Within PBEsol, the neutral C vacancy (site 4 of 5) in ordered Sn0.2Si0.8C (No. 8) (30-atom supercell) is found to have a mean outward shift of the defect site's first shell of neighbours of -0.005 Å and a largest shift of a host atom of 0.139 Å.

A neutral Ni vacancy (16-fold site) in AuBe5-type ZrNi5 (F-43m) (24-atom cell) was studied in PBE, where its mean outward shift of the defect site's first shell of neighbours equals 0.016 Å and its largest shift of a host atom equals 0.030 Å.

Neutral antisite Sc on the Al sublattice in ordered Sc0.75Al0.25N (No. 12) (32-atom supercell) was studied in PBEsol, where its mean outward shift of the defect site's first shell of neighbours equals 0.062 Å and its largest shift of a host atom equals 0.075 Å.

Within r2SCAN, neutral antisite Si on the Ge sublattice in ordered Mg2Si0.25Ge0.75 (No. 221) (24-atom supercell) is found to have a mean outward shift of the defect site's first shell of neighbours of -0.005 Å and a largest shift of a host atom of 0.005 Å.

Within PBE, the neutral Si vacancy in NbSiC2 (No. 186) (32-atom supercell) is found to have a mean outward shift of the defect site's first shell of neighbours of 0.201 Å and a largest shift of a host atom of 0.255 Å.

The neutral Ni vacancy in Ti2Ni (No. 225) (24-atom supercell) was studied in PBEsol, where its mean outward shift of the defect site's first shell of neighbours equals -0.092 Å and its largest shift of a host atom equals 0.092 Å.

Within PBE+D3(BJ), neutral antisite Sb on the Te sublattice (site 1 of 4) in BiSb3Se2Te4 (No. 8) (30-atom supercell) is found to have a mean outward shift of the defect site's first shell of neighbours of -0.104 Å and a largest shift of a host atom of 0.120 Å.

A neutral Ta-on-Mo antisite in TaMo3 (R-3m) (32-atom cell) was studied in PBEsol, where its mean outward shift of the defect site's first shell of neighbours equals 0.022 Å and its largest shift of a host atom equals 0.035 Å.

Within PBE+D3(BJ), neutral antisite Se on the In sublattice (site 5 of 5) in ordered In0.625Ga0.375Se0.625S0.375 (No. 1) (32-atom supercell) is found to have a mean outward shift of the defect site's first shell of neighbours of 0.140 Å and a largest shift of a host atom of 1.189 Å.

The neutral O vacancy (4-fold site) in SnCdO3 (No. 155) (30-atom supercell) was studied in r2SCAN, where its mean outward shift of the defect site's first shell of neighbours equals -0.171 Å and its largest shift of a host atom equals 0.458 Å.

Within PBEsol, a neutral P-on-As antisite (site 4 of 4) in Al5PAs4 (Cm) (30-atom cell) is found to have a mean outward shift of the defect site's first shell of neighbours of -0.064 Å and a largest shift of a host atom of 0.067 Å.

The neutral Mo vacancy in MoTaC2 (No. 187) (36-atom supercell) was studied in r2SCAN, where its mean outward shift of the defect site's first shell of neighbours equals 0.176 Å and its largest shift of a host atom equals 0.200 Å.

The neutral Cu vacancy in Al5Cu (No. 164) (48-atom supercell) was studied in PBEsol, where its mean outward shift of the defect site's first shell of neighbours equals -0.036 Å and its largest shift of a host atom equals 0.080 Å.

Within PBE, the neutral S vacancy (next to 3 Al and 1 Cu) in spinel Al5CuS8 (28-atom supercell) is found to have a mean outward shift of the defect site's first shell of neighbours of -0.115 Å and a largest shift of a host atom of 0.603 Å.

Within PBE, the neutral Ga vacancy (site 2 of 2) in ordered In0.5GaAl0.5O3 (No. 8) (30-atom supercell) is found to have a mean outward shift of the defect site's first shell of neighbours of 0.069 Å and a largest shift of a host atom of 0.243 Å.

The neutral N vacancy (site 2 of 8) in ordered Si0.5Ge2.5N4 (No. 6) (28-atom supercell) was studied in PBEsol, where its mean outward shift of the defect site's first shell of neighbours equals -0.122 Å and its largest shift of a host atom equals 0.313 Å.

Within PBE, the neutral O vacancy (site 5 of 6) in ordered Ga1.5Al0.5O3 (No. 8) (30-atom supercell) is found to have a mean outward shift of the defect site's first shell of neighbours of -0.125 Å and a largest shift of a host atom of 0.602 Å.

Within PBEsol, the neutral Hf vacancy (site 1 of 3) in ZrHf5C6 (No. 12) (24-atom supercell) is found to have a mean outward shift of the defect site's first shell of neighbours of 0.092 Å and a largest shift of a host atom of 0.098 Å.

Within r2SCAN, the neutral Mg vacancy (site 3 of 4) in ordered Mg0.875Zn0.125O (No. 65) (64-atom supercell) is found to have a mean outward shift of the defect site's first shell of neighbours of 0.159 Å and a largest shift of a host atom of 0.186 Å.

Within PBEsol, neutral antisite Cd on the S sublattice in ordered Cd0.5Zn0.5S0.5Se0.5 (No. 156) (36-atom supercell) is found to have a mean outward shift of the defect site's first shell of neighbours of 0.070 Å and a largest shift of a host atom of 0.509 Å.

The neutral Te vacancy (site 1 of 3) in ordered Sn0.2Ge0.8Se0.4Te0.6 (No. 8) (30-atom supercell) was studied in r2SCAN, where its mean outward shift of the defect site's first shell of neighbours equals -0.295 Å and its largest shift of a host atom equals 1.131 Å.

Within PBEsol, the neutral Ca vacancy in In2Ca (No. 194) (36-atom supercell) is found to have a mean outward shift of the defect site's first shell of neighbours of -0.065 Å and a largest shift of a host atom of 0.132 Å.

Within PBEsol, the neutral Al vacancy (site 2 of 3) in ordered In0.25Al0.75P0.25As0.75 (No. 6) (32-atom supercell) is found to have a mean outward shift of the defect site's first shell of neighbours of -0.356 Å and a largest shift of a host atom of 0.916 Å.

The neutral Al vacancy (6-fold site) in theta-Al2O3 (30-atom supercell) was studied in PBE, where its mean outward shift of the defect site's first shell of neighbours equals 0.216 Å and its largest shift of a host atom equals 0.368 Å.

Within r2SCAN, the neutral Cl vacancy in hexagonal LaCl3 (No. 176) (24-atom supercell) is found to have a mean outward shift of the defect site's first shell of neighbours of 0.051 Å and a largest shift of a host atom of 0.141 Å.

A neutral S vacancy in Al2CS (R-3m) (28-atom cell) was studied in PBEsol, where its mean outward shift of the defect site's first shell of neighbours equals -0.002 Å and its largest shift of a host atom equals 0.065 Å.

Within PBE, the neutral Ge vacancy (next to 4 Si) in ordered Sn0.125Si0.375Ge0.5 (No. 38) (32-atom supercell at -2% (001) epitaxial strain) is found to have a mean outward shift of the defect site's first shell of neighbours of -0.333 Å and a largest shift of a host atom of 0.414 Å.

The neutral Ga vacancy in 2H delafossite GaCuO2 (32-atom supercell at -1% (0001) epitaxial strain) was studied in PBE, where its mean outward shift of the defect site's first shell of neighbours equals 0.120 Å and its largest shift of a host atom equals 0.142 Å.

The neutral Sn vacancy in ordered Sn0.125Si0.875 (No. 156) (32-atom supercell) was studied in PBEsol, where its mean outward shift of the defect site's first shell of neighbours equals -0.583 Å and its largest shift of a host atom equals 0.726 Å.

Within PBEsol, the neutral O vacancy (site 4 of 6) in Zn2MgO3 (No. 156) (36-atom supercell) is found to have a mean outward shift of the defect site's first shell of neighbours of -0.227 Å and a largest shift of a host atom of 0.319 Å.

The neutral Zr vacancy (6-fold site) in Zr3N4 (No. 141) (28-atom supercell) was studied in PBE, where its mean outward shift of the defect site's first shell of neighbours equals 0.226 Å and its largest shift of a host atom equals 0.239 Å.

Within PBE, a neutral Nb vacancy (site 1 of 2) in HfNb2VC4 (R3m) (32-atom cell) is found to have a mean outward shift of the defect site's first shell of neighbours of 0.017 Å and a largest shift of a host atom of 0.097 Å.